DFT results

| formula | symmetry | case | method | result |
|---|---|---|---|---|
| CaTaRh2(100) surface | P4/mmm | CaTa-terminated, with 2 Rh beneath and, on the other side, terminated by 2 Rh, with CaTa beneath | DFT (r2SCAN) | mean surface energy 1.98 J/m²; mean tensile surface stress averaged over directions 0.1 N/m |
| Sc2Cr4Si5 | Ibam | (110) surface, ending in Cr over Sc and, on the other side, ending in Sc over 4 Si | DFT (r2SCAN) | mean surface energy 1.92 J/m²; mean tensile surface stress averaged over directions 0.2 N/m |
| magnesium monosulfide (MgS) | R3m | (01-12) facet, terminated by a half layer of S, with Mg, S and Mg beneath and, on the other side, terminated by a half layer of S, with Mg, S, Mg and S beneath | DFT (r2SCAN) | mean surface energy 0.82 J/m²; filled surface states above valence top 1.88 eV; empty surface states below conduction bottom 0.26 eV; mean tensile surface stress averaged over directions -0.1 N/m |
| Sc4Pd3Cu(001) surface | P4/mmm | Sc-terminated, with Pd, Sc, Pd, Sc and Cu beneath and, on the other side, Pd-terminated, with Sc and Cu beneath | DFT (r2SCAN) | mean surface energy 1.65 J/m²; mean tensile surface stress averaged over directions 0.7 N/m |
| Cd3Se2S | Cc | (001) surface, ending in 2 Cd over Se2S and, on the other side, ending in Cd over Se2S | r²SCAN+rVV10 | mean surface energy 0.79 J/m²; mean tensile surface stress averaged over directions 0.5 N/m |
| CsNi2F6 | Fd-3m | (110) surface, ending in 2 F over Ni and, on the other side, ending in CsNiF2 over 2 F | DFT (r2SCAN) | mean surface energy 0.72 J/m²; mean tensile surface stress averaged over directions 0.3 N/m |
| As8Te9 | R-3m | (0001) surface, ending in Te over As, Te, As, Te and As and, on the other side, ending in Te over As, Te, As, Te, Te, As, Te, As, Te and As | r²SCAN+rVV10 | mean surface energy 0.18 J/m²; cleavage energy 22.3 meV/Å²; mean tensile surface stress averaged over directions 0.2 N/m |
| ZrAu2 | I4/mmm | (101) surface, ending in Zr over Au and, on the other side, ending in Au over Au | DFT (r2SCAN) | mean surface energy 1.80 J/m²; mean tensile surface stress averaged over directions 0.9 N/m |
| Cu2CdIn2Se5 | Cm | (001) surface, ending in half a plane of Cu over Se | r²SCAN+rVV10 | mean surface energy 0.64 J/m²; mean tensile surface stress averaged over directions 0.4 N/m |
| Mo3Cr2MnB4 | Amm2 | (011) surface, ending in Cr over B and, on the other side, ending in B over Mn | DFT (r2SCAN) | mean surface energy 2.93 J/m²; mean tensile surface stress averaged over directions 3.1 N/m |
| LaRhAl6 | P4/mmm | (001) surface, ending in La over Al and, on the other side, ending in Al over 2 Al | DFT (r2SCAN) | mean surface energy 1.42 J/m²; mean tensile surface stress averaged over directions 0.9 N/m |
| disodium hexafluorotitanate (Na2TiF6) | P321 | (11-20) facet, terminated by 2 Na, with 2 F beneath and, on the other side, Na-terminated, with Na2F4 beneath | DFT (r2SCAN) | mean surface energy 0.33 J/m²; filled surface states above valence top 0.17 eV; mean tensile surface stress averaged over directions -0.2 N/m |
| YMgAu4(20-1) surface | C2/m | MgAu2-terminated, with YAu2 beneath and, on the other side, YAu2-terminated, with MgAu2 beneath | DFT (r2SCAN) | mean surface energy 1.20 J/m²; mean tensile surface stress averaged over directions 1.8 N/m |
| Zr3CoNiPdAl3(11-20) surface | P-6 | terminated by 2 Al, with CoNiPd beneath and, on the other side, Al-terminated, with Zr beneath | DFT (r2SCAN) | mean surface energy 2.03 J/m²; mean tensile surface stress averaged over directions 1.4 N/m |
| Rh2MnGa(111) surface | Fm-3m | Rh-terminated, with Ga beneath and, on the other side, Mn-terminated, with Rh beneath | DFT (r2SCAN) | mean surface energy 2.24 J/m²; mean tensile surface stress averaged over directions 2.5 N/m |
| BaPdAs | P-6m2 | (10-10) surface, ending in half a plane of Ba over Pd and, on the other side, ending in half a plane of Ba over As | r²SCAN+rVV10 | mean surface energy 1.17 J/m²; mean tensile surface stress averaged over directions -0.2 N/m |
| pyrochlore yttrium iridate(110) surface | - | terminated by a half layer of O, with YIr beneath and, on the other side, terminated by a half layer of O, with YIrO3 beneath | DFT (r2SCAN) | mean surface energy 1.85 J/m²; mean tensile surface stress averaged over directions 0.1 N/m |
| Mg4Pt3Au(100) surface | P4/mmm | terminated by Pt (out of Pt3Au), with 4 Mg beneath and, on the other side, terminated by Pt2Au (out of Pt3Au), with 4 Mg beneath | DFT (r2SCAN) | mean surface energy 1.63 J/m²; mean tensile surface stress averaged over directions 1.2 N/m |
| Ho4NiGa12(110) surface | Im-3m | terminated by 2 Ga, with Ho2Ga2 beneath and, on the other side, terminated by 2 Ga, with Ho2NiGa2 beneath | DFT (r2SCAN) | mean surface energy 1.19 J/m²; mean tensile surface stress averaged over directions 0.7 N/m |
| Magnéli phase V7O13(110) surface | - | terminated by O (out of VO3), with V2O2 (out of V3O4) and VO3 beneath and, on the other side, terminated by VO2 (out of V3O4), with VO2 (out of VO3), VO, O, VO2, V, 2 O, O and O beneath | DFT (r2SCAN) | mean surface energy 0.97 J/m²; mean tensile surface stress averaged over directions -1.0 N/m |
| L12 Mn3Ge(110) surface | Pm-3m | MnGe-terminated, with 2 Mn beneath and, on the other side, terminated by 2 Mn, with MnGe beneath | DFT (r2SCAN) | mean surface energy 1.57 J/m²; mean tensile surface stress averaged over directions 0.9 N/m |
| ScHf2NiIr2Al3(010) surface | Amm2 | Al-terminated, with Ir beneath and, on the other side, ScNiAl-terminated, with Al beneath | DFT (r2SCAN) | mean surface energy 2.07 J/m²; mean tensile surface stress averaged over directions 1.2 N/m |
| Gd2(C3H2O6)3·6H2O(01-12) surface | R32 | terminated by O (out of HO), with H (out of HO) and CHO beneath and, on the other side, terminated by O (out of HO), with C, H (out of HO) and CHO beneath | r²SCAN+rVV10 | mean surface energy 0.56 J/m²; filled surface states above valence top 2.34 eV; empty surface states below conduction bottom 0.17 eV; mean tensile surface stress averaged over directions 0.6 N/m |
| Y4Ni3Pt(100) surface | Pm | YNi-terminated, with YNi and Ni beneath and, on the other side, YPt-terminated, with YNi beneath | DFT (r2SCAN) | mean surface energy 1.23 J/m²; mean tensile surface stress averaged over directions 1.4 N/m |